First-principles data

With WC, we obtain for Xe(i)× in Ge3Si5 [Pm] (32-atom cell) a calculated energy gap between occupied and unoccupied states of 0.000 eV. With PBE, we obtain for MgMnGe (100) [P4/nmm] (5.8 Å film) an average nearest-neighbor distance of 2.556 Å, a vertical distance between the film's topmost and bottommost nuclei of 4.163 Å and a shortest interatomic distance of 2.435 Å. With PBE+D3(BJ), we obtain for a 2D sheet of Hf2ZrS6 [C2/m] (2 layers) a calculated Eg^dir of 1.202 eV. Calculations on Mg4CdSe5 [R3m] with PBE yield a bulk modulus K of 45 GPa. With LDA, we obtain for In4AlGaP3As3 [Cm] a V/N of 24.7 Å3/atom. Calculations on TiTa2NbO8 (010) [Imm2] (6.9 Å film) with r²SCAN yield an electronic density of states near the Fermi level (within about 0.2 eV) of 0.248 states/eV per atom and a spin polarisation of the electronic states near the Fermi level of 10.94 %. Measurements on undoped HfO2 (monoclinic, P21/c) find a band gap of 5.7 eV. With HSE06@PBE, we obtain for Hf(i)× in t-hafnium(IV) oxide (under +2.25% of biaxial strain in the (001) plane, 24-atom cell) a calculated largest energy gap near the Fermi level of 3.291 eV and a calculated energy gap between occupied and unoccupied states of 1.538 eV. With RPBE, we obtain for the (001) surface of Ta3N5 [Cmcm] (5.1 Å film) an electron affinity χ of 4.00 eV. With PBE, we obtain for Ag2Cu2Al [R3m] an electronic density of states near the Fermi level (within about 0.4 eV) of 0.278 states/eV per atom. With PBEsol, we obtain for a neutral O vacancy in rock-salt ZnO [Fm-3m] (54-atom cell, O-rich) a formation energy E_f of 4.07 eV. With PBEsol, we obtain for digallium pentatelluride [I4/m] a V/N of 30.2 Å3/atom. Calculations on v(Ga)× (site 1 of 2) in Ga2BiSe4 [P4/nnc] (28-atom cell) with optB86b-vdW (remark: doubtful: the moment doesn't fit the electron count, so bands are partly filled on this k-mesh) yield a net spin magnetisation per cell of 0.705 μB and a largest single-site spin moment (m_max) of 0.053 μB.